* thermal ALD of Ir on Ir(111) from Ir(MeCp)(chd), then H2O, doses: 10 Pa for 2 s then 100 Pa for 10 s, with 5 s purges, chd: 1,3-cyclohexadiene: a mean-field microkinetic model on rev-vdW-DF2 (worse than guessing on published processes) (remark: this model missed its lab check; the model has no sink for the precursor's carbon, so any that stays limits growth; self-limited growth) net GPC (Ir, 400 °C) 1.9 atoms/nm²